Calculated properties

HSE06 gives a (11-20) slab of AlInTe$_2$ in R3m (8.1 Å slab) a calculated VBM–CBM gap of 0.75 eV.